Simulation summary

InAu₂Ca (P4/mmm)
functional: MS2
formation energy: -0.51 eV/atom

Pb₆S₂Se₃Te (P2/m)
functional: MACE-MPA-0 (machine-learned potential)
formation energy: -0.53 eV/atom

ZnCd₂MgO₄ (Cm)
functional: r²SCAN
formation energy: -1.69 eV/atom

Cd₂MgSSe₂ (P3m1)
functional: r²SCAN
formation energy: -0.96 eV/atom

Pd₂In₅Sr (Immm)
functional: HSE
formation energy: -0.59 eV/atom

Au₄LaCa (Imm2)
functional: PET-OMat-S (machine-learned potential)
formation energy: -0.78 eV/atom

HgCa₂F₆ (Immm)
functional: SevenNet-0 (machine-learned potential)
formation energy: -3.06 eV/atom

Ga₂Zn₂Ba₂Sr (R-3m)
functional: PET-OMat-S (machine-learned potential)
formation energy: -0.30 eV/atom